Calculated properties

r2SCAN ΔSCF on r2SCAN+rVV10 geometries run on half-monolayer (2×1) phase of O in triply coordinated sites on Mo(110), Mo atom (in C5MoO5; bonded to 5 C, and to O of the surface) of reacted Mo(CO)6 (split into C5MoO5 (on Mo and O) and CO (on Mo)), at a coverage of 0.89/nm² (remark: not checked against measurements; other products may be lower; less sure for a transition metal in a compound) finished: core-level Mo 3d5/2 binding-energy shift (relative to Mo bonded to 6 C in gaseous hexacarbonylmolybdenum, after adding the adsorbate-free surface's work function) = -1.57 eV, initial-state part of the Mo 3d5/2 shift (relative to Mo bonded to 6 C in gaseous hexacarbonylmolybdenum, after adding the adsorbate-free surface's work function) = 0.92 eV, final-state (screening) part of the Mo 3d5/2 shift (relative to Mo bonded to 6 C in gaseous hexacarbonylmolybdenum, after adding the adsorbate-free surface's work function) = -2.49 eV
r2SCAN+rVV10 run on clean copper (111) surface, reaction triazole → C2H3N3* (with its ring open; triazole = 1,2,4-triazole), lateral cell area: 0.88 nm² (remark: this method missed its lab check on barriers) finished: activation barrier (from the adsorbed state) = 1.79 eV, transition-state energy (relative to the separated reactants) = 0.84 eV